Computed values

Q: What does r2SCAN with half a core hole give for an O atom (neighbours Ga at 1.90 Å (which has 4 O), Ga at 1.93 Å (4 O), Ga at 1.98 Å (5 O); 2.38 Å from the defect) at an O vacancy (charge 0; the missing O was bonded to 3 Ga; nearest metals Ga at 1.5 Å, Ga at 1.6 Å, Ga at 2.4 Å, In at 3.4 Å and Ga at 3.4 Å) in In-Ga-O in the amorphous phase (In:Ga at. ratio 1:1) (1 eV line broadening, absolute energy scale set by the measured peak of ZnO) (remark: such values missed their lab check; a learned potential made the glass)?
A: The O K-edge absorption onset at a cross section of 0.25 Mb is 532.57 eV, the centroid energy of the O K-edge absorption spectrum between 528 and 548 eV is 538.80 eV and the E_peak of the O K-edge absorption (single peak) is 537.0 eV.